First-principles data

| Crystal | Space group | System | Method | Result |
|---|---|---|---|---|
| Ag3TaTe2Se2 | Cmm2 | - | r2SCAN and r2SCAN+rVV10 | static dielectric constant 6.4 |
| Hf2ZrSe6 | C2/m | - | HSE06 with spin–orbit coupling | undoped conductivity over relaxation time (best conducting, 600 K) 0.0062 ×10¹⁸ per Ω m s; undoped conductivity over relaxation time (best conducting, 900 K) 0.14 ×10¹⁸ per Ω m s; undoped conductivity over relaxation time (second, 600 K) 0.0058 ×10¹⁸ per Ω m s; undoped conductivity over relaxation time (second, 900 K) 0.13 ×10¹⁸ per Ω m s; undoped conductivity over relaxation time (third, 600 K) 0.0015 ×10¹⁸ per Ω m s; undoped conductivity over relaxation time (third, 900 K) 0.038 ×10¹⁸ per Ω m s |
| KBa3NbO6 | R-3c | - | DFT (r2SCAN) | vibrational free energy (50 K) 47 meV/atom; vibrational free energy (100 K) 44 meV/atom; vibrational free energy (200 K) 29 meV/atom; vibrational free energy (298 K) 5 meV/atom; vibrational free energy (600 K) -107 meV/atom; vibrational free energy (1000 K) -314 meV/atom |
| Ca2LuNbO6 | P21/c | electrons | HSE06 with spin–orbit coupling | Seebeck coefficient at 300 K (doping 1e+18 per cm³) -516 μV/K; Seebeck coefficient at 300 K (doping 1e+19 per cm³) -322 μV/K; Seebeck coefficient at 300 K (doping 1e+20 per cm³) -168 μV/K; Seebeck coefficient at 300 K (doping 1e+21 per cm³) -104 μV/K |